Simulation summary

Ta4Al2CN (P-3m1, no. 164) by r²SCAN+SOC (remark: doubtful: it includes the strain energy of another functional's geometry) → energy of formation -0.7 eV/atom
Hf2TiMoSi2 (P21/m, no. 11), (100) surface, film 13.8 angstroms in thickness by r²SCAN → surface energy 2.6 J/m2
IrSnS4 (P2/m), sheet, 2 layers by rVV10 → cleavage energy 0.5 J/m2
ZrNi4P2 (P42/mnm, no. 136), (001) surface, film 8.9 angstroms in thickness by HSE → density of states within about 0.2 eV of the Fermi level 0.477 states/eV per atom
Sc3Au3ZnSn2 (Amm2, no. 38) by HSE (remark: doubtful: the cell and its end members may not have kept one structure) → energy of mixing from ScAuSn and ScAuZn in the P-62m structure -42.18 meV/atom
CaAg4Zn2 (I4/mmm, no. 139), (100) surface, film 10.4 angstroms in thickness by r²SCAN (remark: doubtful) → density of states within about 0.2 eV of the Fermi level 0.395 states/eV per atom
CaMgF4 (P4/mmm, no. 123) by LDA → hole mass (harmonic mean over directions) 1.916 m_e
Y2Ir4CuP3 (P-4m2, no. 115), neutral v_Y center, supercell size: 40 atoms, reference: pure elements by r²SCAN-L (remark: doubtful: it includes the strain energy of another functional's geometry) → defect formation energy 3.9 eV
PtGaSi, (101) film, thickness ≈ 10 Å, indices referred to the ordered cell, Al substituted for the outermost Ga by r²SCAN → work function 4.7 eV
WRh3 (P63/mmc, no. 194) by optB88-vdW → density of states within about 0.4 eV of the Fermi level 0.715 states/eV per atom
IrB (P4/nmm), (100) surface, 8.5 Å film by GGA-PBEsol → surface energy 2.7 J/m2
Hf6Sb2As (P-62m, no. 189) by PET-OMat-S (machine-learned potential) → lowest optical phonon at the zone centre (negative if imaginary) 49.49 cm⁻¹